[r²SCAN with HSE06 band edges] ScAl7N8 (Cm), Bi on Al's site, an ordered alloy, on the 2a site with 4 N neighbours at a mean 1.91 Å, in the growth that favours it most, with chemical potentials relative to the elements of 0 eV for Bi and -2.23 eV for Al (remark: the host itself is unstable; the chemical potentials are unsure; not checked against measurements): defect formation energy E^f for a mid-gap Fermi level = 4.55 eV